Simulation summary

## AlB3N2P2 (Pmm2)
DFT (PBEsol) results
electron effective mass: 0.50 electron masses

## delafossite AgTaN2, (0001)-plane biaxial strain: +2%, cell clamped out of plane
mBJ results
electron effective mass: 0.49 electron masses

## Ca2MgHgN2I2 (Cmm2)
PBEsol+D3 results
electron effective mass: 0.37 electron masses

## PbSrHfSnO6 (Pmmm), on the lattice of BaSrHfSnO6
r2SCAN+rVV10 results
remark: doubtful
electron effective mass: 0.53 electron masses